1. BiIn2Ni6Sb (space group #187), neutral vacancy on the indium sublattice, 30-atom supercell: DFT (LDA) electronic DOS in a window of about ±0.4 eV centered on the Fermi energy 0.762 states/eV per atom
2. Mo4MnB2Si (space group Fmmm), neutral Mn vacancy, 32-atom cell: DFT-r2SCAN (remark: not the ground state) electronic DOS in a window of about ±0.4 eV centered on the Fermi energy 0.515 states/eV per atom, spin polarization near the Fermi level 16.24 %, M_tot per cell 7.663 μB, highest spin magnetic moment among all atomic sites 2.642 μB
3. Au4Ni4PdAgSr2 (space group #5): BEEF-vdW (remark: doubtful: the average over energy may be far from the value at the Fermi level itself, and can even change the other way) electronic DOS in a window of about ±0.4 eV centered on the Fermi energy 0.943 states/eV per atom
4. In2Pt3 (space group #194): vdW-DF3-opt2 (remark: doubtful) electronic DOS in a window of about ±0.4 eV centered on the Fermi energy 0.226 states/eV per atom
5. CoZr3Si3 (space group #12): DFT-PBEsol electronic DOS in a window of about ±0.4 eV centered on the Fermi energy 0.548 states/eV per atom
6. Ni9Ag2AuC3 (space group P-3m1): optPBE-vdW electronic DOS in a window of about ±0.4 eV centered on the Fermi energy 0.848 states/eV per atom, spin polarization near the Fermi level -8.14 %, highest spin magnetic moment among all atomic sites 0.198 μB, alloy formation enthalpy from the Pm-3m parent compounds Ni3AuC and Ni3AgC -0.575 meV per atom
7. SnTaHfSe6 (space group #8), neutral vacancy on the selenium sublattice (next to 2 Hf and 1 Ta), 27-atom supercell: HSE06+D3(BJ) electronic DOS in a window of about ±0.4 eV centered on the Fermi energy 0.177 states/eV per atom
8. Al5Ga3N7As (space group #8), neutral vacancy on the nitrogen sublattice (site 1 of 7), 32-atom supercell: BLYP electronic DOS in a window of about ±0.4 eV centered on the Fermi energy 0.102 states/eV per atom
9. Al3CoRhRu (space group #99), germanium-on-aluminum substitution (next to 4 Rh and 4 Ru), 1 of 12 replaced: OFR2 electronic DOS in a window of about ±0.4 eV centered on the Fermi energy 0.355 states/eV per atom
10. Ge3Te4 (space group #166): HISS electronic DOS in a window of about ±0.4 eV centered on the Fermi energy 0.421 states/eV per atom
11. InAg2 (space group #62): DFT-r2SCAN electronic DOS in a window of about ±0.4 eV centered on the Fermi energy 0.275 states/eV per atom
12. Hf5ScN6 (space group #12), neutral vacancy on the hafnium sublattice (site 3 of 3), 36-atom supercell: DFT (LDA) electronic DOS in a window of about ±0.4 eV centered on the Fermi energy 0.217 states/eV per atom